First-principles data

crystal, space group, case, functional, remark, result
orthorhombic LuPtAl, Pnma, "zirconium on the lutetium site (ZrLu), 1 out of 8", r²SCAN, -, electronic DOS in a window of about ±0.4 eV centered on the Fermi energy 0.473 states/eV per atom
Sr3Pd8Au, C2/m, "neutral Au interstitial, 36-atom cell", SG4, doubtful: a label or description may not fit the structure that was computed, electronic DOS in a window of about ±0.4 eV centered on the Fermi energy 0.634 states/eV per atom
cubic SrYIr₄, F4̄3m, -, LDA, -, electronic DOS in a window of about ±0.4 eV centered on the Fermi energy 0.766 states/eV per atom
hexagonal Mg₅Ni, P6̄2m, "platinum on the nickel site (PtNi), 1 out of 6", MN12-L, -, electronic DOS in a window of about ±0.4 eV centered on the Fermi energy 0.424 states/eV per atom
hexagonal BaAuO₂, P6₃/mmc, "fluorine on the oxygen site (FO), 1 out of 16", r2SCAN+D3(BJ), -, electronic DOS in a window of about ±0.4 eV centered on the Fermi energy 1.043 states/eV per atom
tetragonal VTaMo₂O₁₀, P4mm, -, r²SCAN, -, electronic DOS in a window of about ±0.4 eV centered on the Fermi energy 0.261 states/eV per atom; spin polarisation of the electronic states near the Fermi level 3.61 %; largest local magnetic moment (spin contribution) 0.749 μ_B
tetragonal Ti₅RhPd₄, P4/mmm, "tungsten on the titanium site (WTi) (site 3 of 3), 1 out of 20", r²SCAN, -, electronic DOS in a window of about ±0.4 eV centered on the Fermi energy 1.094 states/eV per atom
trigonal Sc₃Ir₃Ge₂Si, P31m, "platinum on the iridium site (PtIr), 1 out of 9", GGA-PBEsol, -, electronic DOS in a window of about ±0.4 eV centered on the Fermi energy 0.377 states/eV per atom